compound  system  method  remark  length of the shortest adsorbate-to-surface N-Hf bond [Å]  shortest N-H···O hydrogen bond length, from adsorbate H to acceptor O [Å]  largest change in C-N bond length on adsorption [Å]  largest change in N-H bond length on adsorption [Å]
HNMe2 adsorbed on aminated monoclinic HfO2(001), with 3.8 bridging NH2 and 3.8 bridging OH per nm²  coverage 0.95 per nm², intact  r2SCAN+rVV10  the surface is metastable, as it has a lower form  2.64  1.94  0.018  0.013